DFT results

Within RPBE//r²SCAN+rVV10, the reaction O-BMe2* + O3 → O-BMe(OOOMe)* (oxidant's insertion; following O-H* + BMe3 → O-BMe2* + CH4; the grafted B is bonded to one O of the surface) on OH-terminated α-cristobalite SiO2(101), 4.9 single SiOH/nm² (1.63 nm² cell) (remark: not checked against measurements) is found to have an E_ads before reaction (negative = bound) of 0.18 eV and an energy of the product at the best site found, relative to the separated reactants of -2.51 eV.
Within r²SCAN+rVV10, the etch step (*Ge)2(*GeF)GeF + H2O(g) → (*Ge)2GeF(OH) + *GeHF (H2O breaking the Ge-Ge dimer bond) on (100) germanium with a 2×1 dimer reconstruction and every dimer atom singly F-terminated (1.28 nm² cell) (remark: not checked against measurements) is found to have an adsorption energy E_ads before reaction (negative = exothermic) of -0.76 eV and a reaction energy from separated reactants to product of -0.78 eV.